formula; space group; functional; unscreened plasma energy of free electrons [eV]; least unscreened plasma energy over polarisations [eV]; lowest plasmon [eV]; sunlight absorbed by an opaque piece [%]; daylight through a 10 nm film [%]; width of hyperbolic range [eV]
Zr5P2Te4; R-3m, #166; r²SCAN+rVV10; 2.07; 1.02; 18.50; 49; 27; 0.00